DFT results

* 1T-hafnium disulfide, Ge atom occupying a S lattice site (Ge_S): r²SCAN+rVV10 with HSE06 band edges (remark: not converged with the cell's size) transition level (4+/0) above Ev 1.17 eV, transition level (4+/0) below Ec 0.69 eV
* α-beryllium oxide, Y atom occupying a Be lattice site (Y_Be): HSE06 (remark: the host's gap may be too narrow; the carriers may be the host's own; this method missed its lab check) donor level (+/0) above Ev 7.66 eV, donor level (+/0) below Ec 1.91 eV